Simulation summary

r2SCAN+rVV10 run on one Y adatom on unsupported monolayer graphene bearing a divacancy in the 555-777 configuration, where the adatom comes to rest (remark: an electronic state is unsure) finished: Bader charge of Y = 1.70 e, shortest Y-C distance = 2.42 Å